Calculated properties

tetragonal rutile O₂Sn, Pd_{Sn}, charge +1, spin 1/2, about C2v symmetry, nucleus: Sn with 6 O at 2.06 to 2.09 Å, 4.87 Å from the atom with the most spin, mean of 4 alike
functional: hybrid DFT (HSE06)
remark: the isotropic part lacks core polarization
smallest-magnitude principal value of the ¹¹⁹Sn hyperfine tensor: 10.6 MHz
A(¹¹⁹Sn) principal value (middle in magnitude): 12.0 MHz
A(¹¹⁹Sn) principal value (largest in magnitude): 12.0 MHz